Computed values

Within HSE06 on r2SCAN geometries, an In atom (bonded to 4 O; 3.23 Å from the defect) at interstitial H (charge -1; as H on metal; nearest metals Zn at 1.8 Å, Zn at 2.0 Å, Ga at 2.0 Å, Ga at 2.8 Å and Zn at 3.1 Å) in a-InGaZnO₄ cooled at a rate of 3 × 10¹² K/s (remark: such values missed their lab check, which had only other elements; a learned potential made the glass; usually not the lowest form at this charge) is found to have a ¹¹⁵In nuclear quadrupole coupling constant (C_Q) of -436 MHz.